Computed values

Experiment gives AlAsO4 (P3121) a formation enthalpy of -1431.1 kJ/mol (298.15 K). PBEsol predicts that aluminium arsenate (P3121, #152) has a formation enthalpy of -2.02 eV per atom.